(100)-oriented Ag3CuIn surface in Pnma, no. 62, film thickness 13.9 Å / vdW-DF2 (remark: doubtful: it includes the strain energy of another functional's geometry) / surface energy γ 0.55 J/m2
VMo6 in R-3m, (0001) surface, 18.8 Å film / SevenNet-l3i5 (machine-learned potential) / surface energy γ 3.45 J/m2
(110)-oriented BeCdO2 surface in I-42d, no. 122, film thickness 6.5 Å / DFT-r2SCAN / surface energy γ 1.08 J/m2
Hf2RuSi2 in C2/m, (010) surface, 6.0 Å film / DFT-r2SCAN / surface energy γ 2.60 J/m2
(100)-oriented LiAg3Cl4 surface in I-42m, no. 121, film thickness 14.5 Å / DFT-PBEsol / surface energy γ 0.24 J/m2
(100)-oriented NbCo5 surface in Cmmm, no. 65, film thickness 3.6 Å / DFT-PBEsol / surface energy γ 2.92 J/m2
(001)-oriented Pb4CdS5 surface in I4/m, no. 87, film thickness 11.7 Å / TM (remark: doubtful: it includes the strain energy of another functional's geometry) / surface energy γ 0.25 J/m2
Ba3RuN3 in P63/m, (0001) surface, 5.5 Å film / PET-OMat-S (machine-learned potential) / surface energy γ 0.29 J/m2
(110)-oriented Nb2VW surface in Fm-3m, no. 225, film thickness 9.0 Å / DFT-r2SCAN / surface energy γ 2.55 J/m2
(110)-oriented ordered LaAs0.5Sb0.5 surface in P4/mmm, no. 123, film thickness 18.9 Å / DFT-PBEsol / surface energy γ 0.57 J/m2
(110)-oriented Nb5Ir4Pd surface in P4/mmm, no. 123, film thickness 6.0 Å / SevenNet-0 (machine-learned potential) / surface energy γ 1.89 J/m2
(100)-oriented tetragonal CsAuBr3 perovskite surface, film thickness 15.3 Å / PET-OMat-S (machine-learned potential) / surface energy γ 0.06 J/m2
(110)-oriented SrSbS2I surface in P21/m, no. 11, film thickness 8.4 Å / PET-OMat-S (machine-learned potential) (remark: doubtful: the cells may differ in a second way, such as a distortion that only some of them made, so their differences needn't come from the stated change) / surface energy γ 0.10 J/m2
(110)-oriented SrCa2Au surface in P4mm, no. 99, film thickness 10.6 Å / DFT (LDA) (remark: doubtful: it includes the strain energy of another functional's geometry) / surface energy γ 0.75 J/m2
LaZr8 in I4/mmm, (001) surface, 9.0 Å film / PET-OMAD-S (machine-learned potential) / surface energy γ 1.23 J/m2
discandium carbide (Sc2C) in P-3m1, no. 164, (10-10) face, film thickness 8.5 Å / DFT (LDA) (remark: doubtful: it includes the strain energy of another functional's geometry) / surface energy γ 1.86 J/m2
(11-20)-oriented TiNbMo4Ru2 surface in R-3m, no. 166, film thickness 4.4 Å / PET-MAD-S 1.6 (machine-learned potential) / surface energy γ 2.48 J/m2
(100)-oriented CdIn2GeAs4 surface in I-42m, no. 121, film thickness 12.0 Å / DFT-r2SCAN / surface energy γ 1.03 J/m2
(10-10)-oriented SrPt2CuSi2 surface in P-3m1, no. 164, film thickness 7.2 Å / HSEsol (remark: doubtful: it includes the strain energy of another functional's geometry) / surface energy γ 1.80 J/m2
(100)-oriented Ni2GaGe2 surface in Pmmn, no. 59, film thickness 8.0 Å / DFT-PBEsol / surface energy γ 0.97 J/m2
(100)-oriented BeHgZn3Te5 surface in Imm2, no. 44, film thickness 6.4 Å / MACE-MPA-0 (machine-learned potential) / surface energy γ 0.20 J/m2
(010)-oriented CuNbO3 surface in P-1, no. 2, film thickness 4.5 Å / r2SCAN+D3(BJ)-ATM / surface energy γ 0.79 J/m2
plutonium antimonide (PuSb) in Fm-3m, no. 225, (001) face, film thickness 12.3 Å / HSEsol (remark: doubtful: it includes the strain energy of another functional's geometry) / surface energy γ -0.20 J/m2
(010)-oriented HfPtSi2 surface in Pmn21, no. 31, film thickness 5.7 Å / DFT-r2SCAN / surface energy γ 1.49 J/m2